First-principles data

At the r²SCAN level, the (100) surface of BaLaCuO3 (space group Cmcm) (ending in BaLaCuO3 over BaLaCuO3) shows a surface energy per unit area of 0.79 J m⁻².